Calculated properties

Compound  Symmetry  System  Theory  Remark  Result
Re_6 cluster on β-Si3N4(10-10) with 4.5 NH2 and 4.5 NH groups per nm²  -  lowest-energy structure found, unreacted with the surface  r²SCAN+rVV10  this method missed its lab check; may include a change of the surface itself  binding energy per atom against isolated adatoms (positive if bound) 4.18 eV; energy per atom relative to the bulk metal 3.02 eV; binding energy per atom against free atoms (positive if bound) 4.94 eV
reaction Ti(CH3)Cl3* + H* → TiCl3* + CH4* on Al-terminated γ-TiAl(110) precovered with 8.8 H per nm²  -  periodic surface cell of 1.37 square nanometres  harmonic transition-state theory on RPBE//rev-vdW-DF2  may be too fast, as any rise to the separated fragments isn't counted  log10 of the forward rate constant in s⁻¹ (200 °C, per site at unit coverages) 4.5; log10 of the forward rate constant in s⁻¹ (300 °C, per site at unit coverages) 6.1; log10 of the forward rate constant in s⁻¹ (400 °C, per site at unit coverages) 7.2
tetragonal P4mm PbZr0.5Ti0.5O3(001) ferroelectric capacitor with Pd(001) electrodes under short-circuit boundary conditions  -  16 cation planes thick, ending in (Zr,Ti)O2 below and PbO above, ordered alloy, fcc Pd strained to fit the film, single domain, polarized away from the top interface, at the interface that the polarization points away from  r²SCAN+rVV10  not checked against measurements; an interface reacted  distance from the film's outermost cations to the electrode's first plane 2.34 Å; buckling of the electrode's first plane 0.00 Å; Bader charge of the nearer half of the electrode 1.79 e/nm²; mean Bader charge of the film's outermost O -1.07 e; greatest height of the film's O beyond its outermost cations 1.30 Å
SiH3* on Ni/Si-terminated NiSi(111) bearing 1.3 pre-adsorbed N,N′-diisopropylacetamidinate (iPr-amd) ligands per nm²  -  1.54 nm² cell, iPr-amd: N,N'-diisopropylacetamidinate  r²SCAN+rVV10//rev-vdW-DF2  the same calculation in rev-vdW-DF2 missed its lab check on clean surfaces; the clean surface's cell may differ in width  change in adsorption energy from the clean surface (positive if weaker) 0.11 eV
NH3* dissociation into NH2* + H* on the Mo(321) surface at an acac coverage of 1.8 nm⁻²  -  1.67 nm² cell, acac: acetylacetonate  harmonic transition-state theory on r²SCAN+rVV10//rev-vdW-DF2  the same calculation in rev-vdW-DF2 missed its lab check on clean surfaces' barriers; the layer has a lower arrangement that the search missed  log10 of the forward rate constant in s⁻¹ (200 °C) 7.2; log10 of the forward rate constant in s⁻¹ (300 °C) 8.0; log10 of the forward rate constant in s⁻¹ (400 °C) 8.6; log10 of the backward rate constant in s⁻¹ (300 °C, per site at unit coverages) -6.7
bare InAs(001)-β2(2×4)  -  reaction Ga(C2H5)3(g) → Ga(C2H5)2* + C2H5* (dissociative adsorption; Ga(C2H5)2 goes to the As atom and C2H5 to the In atom) at a threefold atom at the trench's edge and the dimer atom that it bears (bare In and bare As), 2.96 nm² simulation cell  r²SCAN+rVV10  not checked against measurements  adsorption energy before reaction (negative if bound) -1.05 eV; reaction energy (from the separated reactants to the product) -1.40 eV
reaction Ru(chd)(CO)3* → Ru(cyclo[CH2CHCHCHCHCH])(CO)3* + H* on Ru(10-15) precovered with 11.8 H per nm²  -  1.69 nm² cell, chd: 1,3-cyclohexadiene  r²SCAN+rVV10//rev-vdW-DF2  the same calculation in rev-vdW-DF2 missed its lab check on clean surfaces' barriers; an adsorbed state may be short-lived  activation barrier from the adsorbed reactant 0.66 eV
amorphous ternary oxide containing gallium and zinc in a mole ratio of 5 to 1  -  O atom (bonded to 3 Ga and 1 Zn; to 3 Ga without the defect; 3.45 Å from the defect) at interstitial H (charge +1; as a hydroxyl; nearest metals Ga at 2.5 Å, Ga at 2.6 Å, Ga at 2.6 Å, Ga at 2.7 Å and Ga at 3.3 Å)  r2SCAN  such values missed their lab check; a learned potential made the glass; includes a lasting rearrangement of the glass  quadrupole coupling C_Q of ¹⁷O 4.08 MHz; field-gradient asymmetry η 0.59
indium monophosphide  -  phosphorus-on-indium antisite defect adjacent to a phosphorus-on-indium antisite defect (P_{In}–P_{In}), charge state -2  r2SCAN  such values missed their lab check, which had only other elements; one k-point can split like atoms by about 0.3 eV  initial-state In 3d binding-energy shift from the perfect crystal (one atom 3.7 Å from the defect's centre) -0.50 eV; initial-state In 3d binding-energy shift from the perfect crystal (one atom 3.8 Å from the defect's centre) -0.06 eV; initial-state In 3d binding-energy shift from the perfect crystal (one atom 3.9 Å from the defect's centre) -0.61 eV; initial-state P 2p binding-energy shift from the perfect crystal (one atom 4.0 Å from the defect's centre) -0.93 eV; initial-state P 2p binding-energy shift from the perfect crystal (one atom 4.1 Å from the defect's centre) -0.90 eV; initial-state In 3d binding-energy shift from the perfect crystal (mean over 2 atoms 4.8 Å from the defect's centre, the 3rd highest in value of 3 sorts there) -0.36 eV
C  Fd-3m  Ag on C's site, charge 0, spin 3/2, about Td symmetry  HSE06  -  net spin on all the Ag atoms 0.53 electrons; net spin on all the C atoms 2.47 electrons
heavily doped AlAs (F-43m) with 3.12% substitution of Al by Zn ([Zn] = 6.8×10²⁰ cm⁻³)  -  periodic charge-neutral doping, pristine r2SCAN lattice constants  r2SCAN  not checked against measurements  mean linear lattice strain if the cell were freed -0.009 %; linear lattice strain per dopant density -0.14 Å³; calculated change in the band gap from the dopants' lattice strain alone 0.000 eV
single Ti adatom on free-standing pristine monolayer 1H-WSe2 under 2% biaxial tensile strain  -  -  rev-vdW-DF2 on r²SCAN+rVV10 geometries  not checked against measurements; a trap on the path costs more to leave; assumes that the spin changes freely  barrier to pass through the sheet from where it lands 0.16 eV
H-covered 3C-SiC(001)-2×1  -  reaction AlCH3(g) + H* → AlH(CH3)* (insertion in a surface bond) at a surface Si atom, 1.52 nm² cell  transition-state theory on rev-vdW-DF2//r²SCAN+rVV10  not checked against measurements  log10 of the rate of crossing the barrier in s⁻¹ (from the gas at 1 Torr, per free site, 1100 °C) 1.5; log10 of the rate of crossing the barrier in s⁻¹ (from the gas at 1 Torr, per free site, 1350 °C) 1.8; log10 of the rate of crossing the barrier in s⁻¹ (from the gas at 1 Torr, per free site, 1600 °C) 2.0; log10 of the rate constant of crossing the barrier in s⁻¹ (from the adsorbed state, 1100 °C) 10.2
hydroxylated α-Al2O3(0001) surface with 15.3 bridging OH groups per nm²  -  band of the antisymmetric C-H stretch of CH3 bonded to Si (6 modes per cell) at the reacting site before the step O-SiMe3* + AlMe3 → O-AlMe2* + SiMe4 (earlier: SiMe3(NMe2) binds at O-H and loses NMe2 as HNMe2), slab model with a cell area of 1.4 nm²  PBEsol  not checked against measurements; rough, from few k-points  infrared intensity (per cell, summed over both in-plane directions) 54 km/mol
a-InGaZnO4 (6.9 OH/nm²)  -  C atom (in C8H19N2OW; bonded to 3 H and C; one of 6 alike) of the adsorbed product of the step O-W(NtBu)2(NMe2)* + H2O → O-W(NtBu)2(OH)* + HNMe2 (earlier: W(NtBu)2(NMe2)2 binds at O-H and loses NMe2 as HNMe2), coverage 0.86 × 10¹⁴ cm⁻²  HSE06 ΔSCF on r²SCAN+rVV10 geometries  not checked against measurements; one small patch, and a learned potential made the glass; the surface is metastable, as it has a lower form; the product may have lower forms  core-level C 1s binding-energy shift (relative to C bonded to 3 H and C in gaseous W(NtBu)2(NMe2)2) -0.28 eV
aluminium arsenide  -  beryllium atom occupying an aluminum lattice site (Be_{Al}), charge -1, atom: As with 1 Be at 2.31 Å and 3 Al at 2.45 Å, 2.3 Å from the defect  r2SCAN  -  Bader charge of As (ground state) -1.99 e; change in the Bader charge of As (from the perfect crystal) 0.00 e